{"formula": "La2Au", "sg": "Pnma", "case": "(001) surface, 9.4 Å film", "xc": "r²SCAN+SOC", "work function [eV]": 2.5}
{"formula": "Co2PtNi2", "case": "(110) film, about 7 Å thick (on the ordered crystal's own axes), with Al for the outermost Pt", "xc": "GGA-PBEsol", "work function [eV]": 4.8}
{"formula": "Y₃Zn₂Ga", "case": "(110) slab, ~8 Å thick, outermost Ga replaced by In", "xc": "mBEEF", "work function [eV]": 3.8}
{"formula": "LaCu3Ge2", "sg": "P63/mmc", "case": "(10-10) surface, 10.6 Å film", "xc": "LDA", "work function [eV]": 4.5}
{"formula": "LaYPdCu", "sg": "F-43m", "case": "(110) surface, 7.5 Å film", "xc": "GGA-PBEsol", "work function [eV]": 3.1}
{"formula": "Cu3Au-type TiIr₃(311) surface", "case": "t_film = 3.5 Å", "xc": "r²SCAN", "work function [eV]": 4.6}
{"formula": "NiAu₅", "case": "(100) slab, approximately 13 Å in thickness, {100}-oriented with respect to the parent tetragonal axes", "xc": "r²SCAN", "work function [eV]": 5.1}
{"formula": "ScV₂Ga₄(101) surface", "sg": "I4/mmm", "case": "t_film = 8.0 Å", "xc": "r²SCAN", "work function [eV]": 4.8}
{"formula": "FeCo₂Pt(110) surface", "sg": "P4mm", "case": "t_film = 3.7 Å", "xc": "PBEsol+SOC", "work function [eV]": 5.0}
{"formula": "V₃Rh₂Pt(110) surface", "sg": "P4/mmm", "case": "t_film = 7.6 Å", "xc": "r²SCAN+rVV10+SOC", "work function [eV]": 4.8}
{"formula": "FePd₂Cu(100) surface", "sg": "I4/mmm", "case": "t_film = 3.9 Å", "xc": "HISS", "remark": "doubtful", "work function [eV]": 4.7}
{"formula": "InGeTe₃(010) surface", "sg": "P2₁/m", "case": "t_film = 4.2 Å", "xc": "WC", "work function [eV]": 5.0}
{"formula": "TiRh₂Al(100) surface", "sg": "I4/mmm", "case": "t_film = 6.2 Å", "xc": "mBEEF", "work function [eV]": 4.5}
{"formula": "ZrW₄Mo₅(110) surface", "sg": "P4/mmm", "case": "t_film = 6.7 Å", "xc": "GGA-PBEsol", "work function [eV]": 4.7}
{"formula": "CaCrO3", "case": "(001) film, about 8 Å thick, with S for the outermost O", "xc": "r²SCAN", "work function [eV]": 5.4}
{"formula": "NiSbTe(001) surface", "sg": "P2₁3", "case": "t_film = 6.3 Å", "xc": "HSE", "work function [eV]": 4.6}